DFT results

rev-vdW-DF2 predicts that lone hafnium atom on a free-standing one-layer 1H-TaS<sub>2</sub> membrane with one vacant S column (two S atoms missing) (landing site, 46 atoms in the sheet supercell) has a vacuum level on the atom's side minus Fermi level of 5.25 eV.
DFT-r2SCAN predicts that a substrate-free layer, 0.62 nm thick, parallel to the (111) plane of NiSi<sub>2</sub> (nickel disilicide) (space group No. 225) (6-atomic-layer slab, Si-terminated on both sides, unrelaxed spacing of 0.78 Å to the subsurface Ni layer, ordered Cl adlayer of 8 atoms/nm² on the top surface) (remark: this method missed its lab check on elements' work functions) has a (Φ<sub>top</sub> + Φ<sub>bottom</sub>)/2 of 5.65 eV.
r2SCAN+rVV10 predicts that a full inhibitor layer of dichlorodimethylsilane (bound by SiMe2Cl2 → SiC2H6Cl* + Cl*) on bare TiN(100) (1.78 nm² cell, 1.7 molecules per nm²) (remark: its electronic state is in doubt) has a work function of 3.69 eV.
DFT-r2SCAN predicts that a substrate-free layer, 0.71 nm thick, parallel to the (100) plane of CoSi<sub>2</sub> (cobalt disilicide) (space group No. 225) (5-atomic-layer slab, Si termination on both surfaces, ordered O overlayer adsorbed on the upper one at a coverage of 7.1 atoms/nm²) (remark: this method missed its lab check on elements' work functions) has a (Φ<sub>top</sub> + Φ<sub>bottom</sub>)/2 of 5.09 eV.